DFT results

1. SrAuZn2In (Imm2, no. 44): DFT (r2SCAN) 5p-projected electron count per In site in the occupied bands 3.1, mean energy of the filled indium 5p states measured from the Fermi level -2.66 eV
2. KTl3In2Br6 (C2/m): r2SCAN+rVV10 effective mass of holes at an angle of 2° to [10−1] 0.46 m0, m*_h (∥ [101]) 0.66 m0, m*_h,b 1.0 m0
3. RhAsS (Pca2_1, no. 29): DFT (r2SCAN) elastic tensor component C44 83.3 GPa, elastic tensor component C55 81.7 GPa, elastic tensor component C66 83.9 GPa
4. NbW2Ir3 (P4/mmm, no. 123): DFT (r2SCAN) 4d-projected electron count per Nb site in the occupied bands 4.2, mean energy of the filled niobium 4d states measured from the Fermi level -2.54 eV, 5d-projected electron count per W site in the occupied bands 4.9, mean energy of the filled tungsten 5d states measured from the Fermi level -3.25 eV, 5d-projected electron count per Ir site in the occupied bands 7.8, mean energy of the filled iridium 5d states measured from the Fermi level -3.49 eV
5. RaNbO3 (Pm-3m): DFT (r2SCAN) orbital-resolved DOS at E_F for Ra 6d (eV⁻¹ per Ra atom) 0.035, orbital-resolved DOS at E_F for Nb 4d (eV⁻¹ per Nb atom) 1.06, orbital-resolved DOS at E_F for O 2p (eV⁻¹ per O atom) 0.059
6. CaZn4 (I4/mmm, no. 139): DFT (r2SCAN) real dielectric function ε_1(633 nm) -17, imaginary part of the relative permittivity at 633 nm 12
7. BaAu2AlSe4 (I222): r2SCAN+rVV10 lightness (L*) 55, a* (CIELAB colour) -8, CIELAB yellow-blue coordinate b* -4, C* 9
8. Ni4PdPt4 (I4/mmm, no. 139): DFT (r2SCAN) site-resolved magnetic moment (Ni) 1.01 μ_B, site-resolved magnetic moment (Pd) 0.15 μ_B, site-resolved magnetic moment (Pt) 0.24 μ_B